Calculated properties

## M'-YTaO4 (P2/c), neutral Ta-on-Y antisite, 24-atom cell
DFT-PBE results
net spin moment of the cell: 2 μB

## Au2Ag (Immm), (010) surface, 4.1 Å film
PW91 results
work function: 4.85 eV

## layered Li2MnO3 (C2/m), V_Li^{0} (site 3 of 3), 36-atom supercell, elemental reference states
WC results
remark: doubtful: it includes the strain energy of another functional's geometry
formation energy: 4.39 eV

## tetragonal Ba-Al compound BaAl4(100) slab (I4/mmm), 6.9 Å slab
DFT-PBEsol results
remark: doubtful: it includes the strain energy of another functional's geometry
surface energy: 1.01 J/m2

## Sn3GeSi2N8 (Pm)
DFT (LDA) results
remark: doubtful: it includes the strain energy of another functional's geometry
formation energy: -0.45 eV/atom

## orthorhombic palladium nickel silicide (PdNiSi2) (Pmc21), (010)-oriented surface, 17.8 Å slab
DFT-PBE results
density of states within about 0.2 eV of the Fermi level: 0.422 states/eV per atom

## monoclinic Si5C3SnGe (Cm)
DFT-r2SCAN results
density of states within about 0.4 eV of the Fermi level: 0.183 states/eV per atom

## TaWO4 (Cmmm), (010) surface, 14.1 Å film
DFT (LDA) results
work function: 5.33 eV

## tetragonal copper arsenide (Cu2As) (P4/nmm), (001)-oriented surface, 11.9 Å slab
DFT (LDA) results
remark: doubtful: it includes the strain energy of another functional's geometry
surface energy: 0.99 J/m2

## hexagonal Ni2SeS (P-6m2)
DFT-PBE results
lattice constant a: 3.570 Å
lattice constant c: 5.248 Å
density: 6.548 g/cm³
mean distance to the nearest neighbour: 2.429 Å
shortest distance between two atoms: 2.415 Å

## tantalum nitride (TaN), slab model of the (10-10) surface, ~7 Å thick, outermost Ta replaced by Nb
revPBE results
density of states within about 0.2 eV of the Fermi level: 0.414 states/eV per atom

## Ga2SeS, V_Ga^{0} (next to 1 Ga, 2 S and 1 Se) in a sheet, 36-atom supercell, elemental reference states
DFT-PBE results
formation energy: 2.75 eV

## MnCu5 (P2/m), (001) surface, 6.3 Å film
DFT-PBE results
density of states within about 0.2 eV of the Fermi level: 0.474 states/eV per atom
spin polarisation near the Fermi level: -20.49 %
largest spin moment on one atom: 3.373 μB

## triclinic Al2InGa3As2N4 (P1)
DFT-PBEsol results
remark: doubtful
hole mass (harmonic mean over directions): 0.278 m_e

## wurtzite GaP(11-20) slab (P63mc), 7.7 Å slab
optB88-vdW results
ionization potential: 5.61 eV
expt.: GaP (F-43m): ionisation energy = 6 eV (approximate)

## β-CsCl, V_Cl^{0}, periodic cell with 32 atoms
DFT-r2SCAN results
calculated widest gap near the Fermi level: 4.460 eV
calculated gap between filled and empty levels: 0.537 eV
expt.: undoped CsCl (Pm-3m): band gap = 8.2 eV